Simulation summary

B2GP-PLYP-D3(BJ)//ωB97X-D3(BJ) run on gas-phase dissociative ionization e⁻ + InMe(CF3) → InMe⁺ + CF3 + 2 e⁻ (remark: not checked against measurements) finished: 0 K thermochemical threshold energy = 8.42 eV